Calculated properties

DFT (r2SCAN) predicts that barium zincate (P3₁21) (-1.2% uniaxial strain parallel to [0001]) has an average strain perpendicular to the loading direction of 0.386 %. DFT (r2SCAN) predicts that ordered Zn₀.₅Hg₀.₅TiO₃ (R3) (+2.4% uniaxial strain parallel to [0001]) has an average strain perpendicular to the loading direction of -0.482 %.